First-principles data

With vdW-DF2, we obtain for (3-aminopropyl)triethoxysilane adsorbed on bare Cu(111) (not dissociated, surface concentration 0.67E14 cm-2) a shortest N-Cu bond length between adsorbate and surface of 2.23 Å.